r²SCAN+rVV10 gives PbGeTeSe (space group Pmn21) a volume of 28.1 Å3/atom.